Calculated properties

We ran r2SCAN on AuIrLa$_{4}$ (P2$_{1}$/m) and found that its mean Bader effective charge Q$_{B}$ of La is 1.01 e, its mean Bader effective charge Q$_{B}$ of Ir is -2.23 e and its mean Bader effective charge Q$_{B}$ of Au is -1.82 e.
When neodymium orthoferrite (FeNdO$_{3}$) is calculated with r2SCAN+U, the mean Bader effective charge Q$_{B}$ of Nd is 2.21 e, the mean Bader effective charge Q$_{B}$ of Fe is 1.89 e and the mean Bader effective charge Q$_{B}$ of O is -1.36 e.
When In$_{3}$AgRh$_{2}$Mg$_{3}$ (P-62m) is calculated with r2SCAN, the mean Bader effective charge Q$_{B}$ of Mg is 1.55 e, the mean Bader effective charge Q$_{B}$ of Rh is -1.33 e, the mean Bader effective charge Q$_{B}$ of Ag is -1.69 e and the mean Bader effective charge Q$_{B}$ of In is -0.10 e.
When AlInZnTeSe$_{3}$ (P1) is calculated with r2SCAN+rVV10, the mean Bader effective charge Q$_{B}$ of Zn is 0.76 e, the mean Bader effective charge Q$_{B}$ of In is 1.05 e, the mean Bader effective charge Q$_{B}$ of Al is 2.16 e, the mean Bader effective charge Q$_{B}$ of Te is -0.81 e and the mean Bader effective charge Q$_{B}$ of Se is -1.05 e.
We ran r2SCAN on GaAg$_{2}$Mg$_{4}$ (R-3m) and found that its mean Bader effective charge Q$_{B}$ of Mg is 1.48 e, its mean Bader effective charge Q$_{B}$ of Ag is -2.22 e and its mean Bader effective charge Q$_{B}$ of Ga is -1.49 e.
When FeCa$_{2}$LiN$_{2}$ (P4$_{2}$/mnm) is calculated with r2SCAN, the mean Bader effective charge Q$_{B}$ of Li is 0.86 e, the mean Bader effective charge Q$_{B}$ of Ca is 1.42 e, the mean Bader effective charge Q$_{B}$ of Fe is 0.12 e and the mean Bader effective charge Q$_{B}$ of N is -1.91 e.
We ran r2SCAN on C14 VBe2 (P63/mmc) and found that its mean Bader effective charge Q$_{B}$ of V is 0.52 e.
We ran r2SCAN on Ni3Ga2Al (P-3m1) and found that its mean Bader effective charge Q$_{B}$ of Ni is -0.79 e, its mean Bader effective charge Q$_{B}$ of Ga is 0.26 e and its mean Bader effective charge Q$_{B}$ of Al is 1.87 e.
When SrMoO4 (P21/c) is calculated with r2SCAN, the mean Bader effective charge Q$_{B}$ of Sr is 1.70 e, the mean Bader effective charge Q$_{B}$ of Mo is 2.69 e and the mean Bader effective charge Q$_{B}$ of O is -1.10 e.
We ran r2SCAN+rVV10 on KMgI2Cl (P21/m) and found that its mean Bader effective charge Q$_{B}$ of K is 0.85 e, its mean Bader effective charge Q$_{B}$ of Mg is 1.70 e, its mean Bader effective charge Q$_{B}$ of I is -0.84 e and its mean Bader effective charge Q$_{B}$ of Cl is -0.87 e.
When C$_{9}$H$_{11}$BBrF$_{4}$FeO$_{2}$Sb (P-1) is calculated with r2SCAN+rVV10, the mean Bader effective charge Q$_{B}$ of Fe is 0.73 e, the mean Bader effective charge Q$_{B}$ of Sb is 1.40 e, the mean Bader effective charge Q$_{B}$ of H is 0.11 e, the mean Bader effective charge Q$_{B}$ of B is 2.52 e, the mean Bader effective charge Q$_{B}$ of C is 0.05 e and the mean Bader effective charge Q$_{B}$ of O is -1.19 e.
When PaFr$_{2}$F$_{6}$ (P-3m1) is calculated with r2SCAN, the mean Bader effective charge Q$_{B}$ of Fr is 0.95 e, the mean Bader effective charge Q$_{B}$ of Pa is 2.85 e and the mean Bader effective charge Q$_{B}$ of F is -0.79 e.